Computed values

An O atom (bonded to 1 In, 1 Ga and 2 Zn; 3.09 Å from the defect) at an O vacancy (charge +2; the missing O was bonded to 2 In and 1 Zn; nearest metals Zn at 2.0 Å, In at 2.5 Å, In at 2.6 Å, Zn at 2.8 Å and Zn at 3.0 Å) in InGaZnO4 (amorphous, quench rate = 270 K/ps) was studied in LAK on r2SCAN geometries (remark: such values missed their lab check; a learned potential made the glass; includes a lasting rearrangement of the glass), where its electric quadrupole coupling constant C_Q of the O-17 nucleus equals 2.08 MHz.